## amorphous InGaZnO4 quenched at 3 K/ps, O atom (bonded to 1 In, 1 Ga and 1 Zn at 1.82 to 2.15 Å), defect-free, quenched sample 8
HSE06 on r²SCAN geometries results
remark: such values missed their lab check; a learned potential made the glass
¹⁷O quadrupolar coupling constant C_Q: 5.27 MHz